Calculated properties

[DFT-r2SCAN] Sn2Si3C2Ge3 [P1], B-on-C substitution (next to 1 Si), sublattice concentration 1/6: density of electronic states g(E) within roughly 0.4 eV on either side of the Fermi level = 0.091 states/eV per atom
[PBE+D3(BJ)] BiSbSeTe2 [R3m], P-on-Se substitution, sublattice concentration 1/7: ΔE_sub = 1.36 eV
[DFT-r2SCAN] Sc4In3N7 [C2/m], S substituting for N (site 3 of 4), 1 in 14: ΔE_sub = 1.32 eV
[r2SCAN+rVV10] SnGe [Pm]: density of electronic states g(E) within roughly 0.4 eV on either side of the Fermi level = 0.064 states/eV per atom
[DFT-r2SCAN] ordered Hf0.5Zr0.5N [R-3m], Mo-on-Zr substitution, sublattice concentration 1/7: density of electronic states g(E) within roughly 0.4 eV on either side of the Fermi level = 0.322 states/eV per atom
[DFT-r2SCAN] α-B [R-3m], neutral He interstitial defect, supercell size: 48 atoms, reference: pure elements: E_f = 1.58 eV
[WC] Pb2SSe [P4/nmm], (100) surface, 8.6 Å film (remark: doubtful: it includes the strain energy of another functional's geometry): surface formation energy = 0.44 J m⁻²
[HSE06@PBE] ordered ZnS0.5Te0.5 [R3m], (11-20) slab, thickness t = 8.1 Å: electron affinity = 3.25 eV